Computed values

Formula	Space group	System	Method	Result
SnGeO4	Cmmm	(100) biaxial strain, ε = +1.2%	evGW0@PBEsol	theoretical Eg^dir 2.839 eV
ZnInGaSe3Te	P1	P1 ordering, 67% unlike pairs	HSE06	ρ 5.209 g/cm3; average nearest-neighbor distance ⟨dNN⟩ 2.485 Å; unit-cell edge length a 7.044 Å; b lattice parameter 8.227 Å; lattice parameter c 10.91 Å